DFT results

At the DFT-r2SCAN level, Ca₃SbN in P6₃/mmc shows a size of the Sb NMR quadrupolar coupling CQ of 122 MHz, a max. NQR freq. (Sb) of 36.5 MHz, a main component Vzz of the EFG tensor at N of -2.35 ×10²¹ V/m², a η of the EFG at N of 0.00, a size of the N NMR quadrupolar coupling CQ of 1.16 MHz and a max. NQR freq. (N) of 0.869 MHz. According to r²SCAN+U, K3USi2O8 in P-3m1 has a first-neighbor distance r(Si–O) of 1.57 Å, a first-neighbor distance r(U–O) of 2.15 Å and a first-neighbor distance r(K–O) of 2.49 Å. According to DFT-r2SCAN, Al₅Co₂Zr₄ in P2/m has a volume per atom of 17.8 Å^3/atom. At the DFT-r2SCAN level, In₃MgSr in I4̄m2 shows a volume per atom of 27.9 Å^3/atom.